Calculated properties

4H-silicon carbide, Si vacancy neighboring a C vacancy, 4H polytype, charge 0, spin 1, on the hexagonal site of Si and the quasi-cubic site of C, about Cs symmetry, nucleus: C with 4 Si at 1.88 to 1.90 Å, 2.98 Å from the atom with the most spin | r2SCAN on HSE06 geometries (remark: the ground state is unsure; in a test radical the isotropic part was over 25% off the all-electron value) | isotropic ¹³C hyperfine coupling constant 8.86 MHz | dipolar ¹³C hyperfine coupling constant T (A∥ = a_iso + 2T) 1.65 MHz